DFT results

a free pair of neutral neon and sodium atoms (lowest-energy state found, separate α and β spatial orbitals) was studied in scalar-relativistic r²SCAN, where its total spin squared ⟨S²⟩ at an interatomic distance of 0.8 Å equals 0.76, its total spin squared ⟨S²⟩ at an interatomic distance of 0.9 Å equals 0.75, its total spin squared ⟨S²⟩ at an interatomic distance of 1 Å equals 0.75, its total spin squared ⟨S²⟩ at an interatomic distance of 1.1 Å equals 0.75, its total spin squared ⟨S²⟩ at an interatomic distance of 1.2 Å equals 0.75 and its total spin squared ⟨S²⟩ at an interatomic distance of 1.3 Å equals 0.75.
Within HSE06, H-decorated O vacancy near the interface of amorphous Al2O3 on amorphous SiO2 (0.6 angstroms inside the Al2O3 (amorphous) from interface 1) (remark: one site in one model; one charge is only metastable; the glass itself may hold the carrier; includes a wider rearrangement of the stack; this method missed its lab check) is found to have an ε(+1/0) − E_VBM, a-Al2O3 of 5.87 eV.
Within r²SCAN, tungsten at an interstitial site in corundum-type gallium oxide (remark: the spin is unsure; a lower state may be missing) is found to have a N_unpaired (q = +6) of 0.0, a N_unpaired (q = +5) of 1, a N_unpaired (q = +4) of 0.0, a N_unpaired (q = +3) of 1, a N_unpaired (q = +2) of 2 and a local magnetic moment on the W atom in charge state +5, within its PAW sphere of 0.71 Bohr magnetons.
gaseous InMe2(Me-amd) (name: (N,N'-dimethylacetamidinato)dimethylindium) was studied in B2GP-PLYP-D3(BJ)//ωB97X-D3(BJ) (remark: not checked against measurements; the ion is at best metastable), where its electron affinity (adiabatic, anion rearranged) equals -0.39 eV and its anion vertical detachment energy (after anion rearrangement) equals 1.74 eV.
Within r²SCAN+rVV10, wurtzite GaN with Zn on 8.33% of the cation sites and Ti on 8.33% of the cation sites ((0001) film at 0% biaxial strain, one quasi-random Ga40Zn4Ti4N48 cell) is found to have an effective number of nearest neighbors of N of 4.0 and an average bond length lav of N of 1.948 Å.
dissociative ionization of gaseous SeO2(OH) by electron impact to give SeO2 + OH⁺ + 2 e⁻ was studied in r²SCAN-D4//ωB97X-D3(BJ) (remark: not checked against measurements), where its thermochemical onset at 0 K equals 14.20 eV.
the CH3N adsorbate on the Si termination of HfSi(210) (axis convention b < c < a) was studied in rev-vdW-DF2, where its total net Bader charge summed over the adsorbate atoms equals -1.34 e, its Δφ on adsorption at 1.07 nm² per adsorbate equals -0.28 eV and its highest adsorbate normal-mode frequency (harmonic approximation) equals 2970 cm^-1.
An H atom (of a hydroxyl; nearest O at 0.988 and 1.77 Å; its O has Zn at 1.97 Å (which has 4 O), Zn at 2.05 Å (4 O), In at 2.23 Å (6 O)) at interstitial H (charge +1; as a hydroxyl; nearest metals In at 2.3 Å, Zn at 2.4 Å, Zn at 2.4 Å, Ga at 2.7 Å and In at 2.8 Å) in InGaZnO4 (amorphous, quench rate = 3 K/ps) was studied in LAK on r²SCAN geometries (remark: such values missed their lab check, which had only other elements; a learned potential made the glass; includes a lasting rearrangement of the glass), where its ²H C_Q equals 0.222 MHz and its asymmetry parameter η of the electric field gradient tensor equals 0.02.
Within PBE0-D3(BJ)/SMD//B3LYP-D4 with no outer waters, inner-sphere complex formation in water ([Ti(H2O)6]³⁺ + Cl⁻ ⇌ [TiCl(H2O)5]²⁺ + H2O) (remark: the same calculation in ωB97M-V/SMD missed its lab check; the method's mean absolute error on like measurements is 8.8 log units) is found to have a log stability constant (log₁₀ K) at 25 °C of 12.3.
A random atom in amorphous indium gallium zinc oxide with an atomic ratio of In:Ga:Zn = 2:1:3 (pristine structure) was studied in HSE06 ΔSCF on r²SCAN geometries (remark: not checked against measurements; a learned potential made the glass), where its In 3d BE shift vs. the defect-free film's In mean (highest of 4 sites) equals 0.30 eV, its In 3d XPS BE shift variability between sites (1 SD, n = 4) equals 0.26 eV, its O 1s BE shift vs. the defect-free film's O mean (average of 16 sites) equals 0.04 eV, its Eb(O 1s, lowest of 16 sites) − Eb(O 1s, defect-free film mean) equals -1.18 eV, its O 1s BE shift vs. the defect-free film's O mean (highest of 16 sites) equals 0.77 eV and its O 1s XPS BE shift variability between sites (1 SD, n = 16) equals 0.48 eV.
Within transition-state theory on ωB97M-V//r²SCAN+rVV10, the reaction OH* + BuNH2 → C4H10N* + H2O (BuNH2 = butylamine) on a-Al2O3 (7.2 OH/nm²) (at a gas pressure of 10 Pa, in a 1.11 nm² simulation cell) (remark: not checked against measurements; one patch of a glass that a learned potential made; the slab has a lower form) is found to have an Arrhenius desorption energy E_des of the gaseous product, T = 250 °C of 0.61 eV and a log10 of the desorption rate constant of the gaseous product in s⁻¹ at 250 °C of 10.6.
Within RPBE on rescaled r²SCAN geometries, a free-standing 1.08 nm thick (010) film of platinum silicide (Pnma) (at 300 K, for charge transport in the [100] direction in a slab of 6 atomic planes) (remark: not checked against measurements) is found to have a ballistic conductance per unit width of 5.80 G₀/nm, an area-normalized ballistic conductance of 0.410 ×10¹⁵ S/m², a ratio of ballistic conductance per cross-sectional area to that of the bulk of 0.945 and a relative conductivity σ/σ_bulk (constant-τ approximation, same τ for both) of 0.601.
A C atom (bonded to 3 H and In; one of 2 alike) of intact adsorbed InMe3 on monoclinic HfO2(-111) hydroxylated to 2.3 bridged and 2.3 terminal OH groups/nm² (adsorbed at a surface density of 0.76 × 10¹⁴ per cm²) was studied in PBEsol ΔSCF on r²SCAN+rVV10 geometries (remark: not checked against measurements), where its C 1s core-level shift relative to C bonded to 3 H and In in gas-phase InMe3 equals -0.68 eV.
Within ωB97X-D3(BJ), gaseous Ni(NH3)⁺ (doublet, cation of: amminenickel) is found to have a q_Hirshfeld(Ni) of 0.61 e, a Hirshfeld charge on the NH3 ligand of 0.39 e, an unpaired spin population on nickel from Hirshfeld analysis of 0.98 and a Hirshfeld spin population of the ammine ligand of 0.01.
an interstitial Pb solute atom in organically modified silicate glass (SiCOH) with two methyl groups to every three Si (charge q = +1, average of all cells) was studied in HSE06 on r²SCAN geometries (remark: not checked against measurements; the glass is a bond-switching model), where its Em (10 Å, from lowest-energy site) equals 0.83 eV.
Within HSE06-D3(BJ)//r²SCAN+rVV10, the reaction O-H* + O-GaMe2* → (O)2GaMe* + CH4 (later ligand exchange; following O-H* + GaMe3 → O-GaMe2* + CH4; the grafted Ga is bonded to one O and one OH of the surface) on hydroxylated bixbyite In2O3(111), with 3.4 bridging OH per nm² (1.78 nm² cell) (remark: not checked against measurements; may be largely strain) is found to have a net reaction energy to the desorbed, separated products of 1.23 eV, a reaction energy with products still adsorbed of 0.98 eV and an E_des of the gaseous product of 0.25 eV.